First-principles data

Ir self-diffusion along the coincidence interface of Ir(111) with Ti(0001), coincidence lattice with 16:13 surface cells, θ = 13.9°, ε(Ti) = 2.7%, 2.7% / GGA-PBEsol (remark: the same calculation in r2SCAN missed its lab check; an idealized interface; metastable, as the host can rebuild around the defect; the interface's composition is only metastable; a lower structure of the clean boundary exists) / iridium vacancy formation energy 1.43 eV / SIA formation energy of Ir -0.33 eV
underdense amorphous InGaZnO$_{4}$ of density 5.53 g/cm³, O atom (bonded to 1 In and 2 Ga; to 1 In and 3 Ga without the defect; 3.57 Å from the defect) at interstitial H (charge -1; as H on metal; nearest metals In at 1.9 Å, In at 2.3 Å, Ga at 3.2 Å, In at 3.2 Å and In at 3.3 Å) / LAK on r2SCAN geometries (remark: such values missed their lab check; a learned potential made the glass; usually not the lowest form at this charge; the sign means little, as η is near 1) / C_Q (e²qQ/h) of ¹⁷O 3.75 MHz
AlCl(ad) + H(ad) → Al(ad) + HCl(ad) on Al/Ni-terminated NiAl(110) / harmonic transition-state theory on RPBE//rev-vdW-DF2 / log10 of the forward rate constant in site⁻¹ s⁻¹ at 200 °C and unit coverages -10.6 / log10 of the forward rate constant in site⁻¹ s⁻¹ at 300 °C and unit coverages -6.5 / log10 of the forward rate constant in site⁻¹ s⁻¹ at 400 °C and unit coverages -3.5 / log10(k$_{rev}$/s⁻¹) at 300 °C, per site at unit coverages 11.4
the reaction SiHOH* → OH* + SiH* on Ru(0001) / optB88-vdW//rev-vdW-DF2 (remark: the same calculation in rev-vdW-DF2 missed its lab check; a bond is so stretched that an adsorbate may be little more than its pieces; the barrier may be far too high, as the path may not begin at the reactant's lowest pose) / barrier height from the adsorbed reactant to the transition state 1.31 eV
monoclinic (P21/c) HfO2 with Yb on 12.5% of the cation sites and compensating vacancies on 3.12% of the O sites, stress-free, one quasi-random Hf28Yb4O62 cell / HSE06 (remark: not checked against measurements; 4f levels left out) / calculated bandgap energy (counting any defect levels) 5.3 eV
the aqueous equilibrium [In(H2O)6]³⁺ + C6H5O⁻ ⇌ [In(C6H5O)(H2O)5]²⁺ + H2O, ligand, in any protonation state: phenolate / LC-ωPBE-D3(BJ)/SMD//B3LYP-D4 with no outer waters (remark: the same calculation in ωB97M-V/SMD missed its lab check; the method's mean absolute error on like measurements is 8.8 log units) / log₁₀ K$_{bind}$ (25 °C) 15.4
clean GaAs(001)-β2(2×4), neutral Al atom on Ga's site, 2.55 nm² cell / r2SCAN+rVV10 (remark: this method missed its lab check) / segregation energy from the sixth atomic layer to the second atomic layer (a fourfold site) (negative if favourable) 0.03 eV / segregation energy from the sixth atomic layer to the second atomic layer (a threefold site) (negative if favourable) 0.26 eV / E$_{seg}$(6→4), negative = favourable 0.01 eV
6-atom Cu cluster on the Al(111) surface, most stable of the structures adsorbed flat / r2SCAN+rVV10 / minimum intra-cluster Cu-Cu bond length 2.48 Å / d$_{min}$(Al_surf) 2.38 Å / net Hirshfeld spin moment of the cluster 0.0 Bohr magnetons / adhesion energy from a single-point free-cluster reference at the supported geometry (positive if bound) 10.17 eV